First-principles data

Compound	Space group	System	Functional	Field gradient Vzz at Sb [10²¹ V/m²]	Asymmetry η of the gradient at Sb	Quadrupole coupling of ¹²¹Sb [MHz]	Frequency of ¹²¹Sb's highest NQR line [MHz]
TiSbTe2	P-3m1	element: Sb	r²SCAN+rVV10	-3.97	0.00	52.10	15.6